First-principles data

Compound  Symmetry  Functional  Remark  ΔH_mix from the R-3m end members Ga and Al [meV/atom]
Al5Ga  C2  HSE06 hybrid DFT  doubtful: the cell and its end members may not have kept one structure  -26.73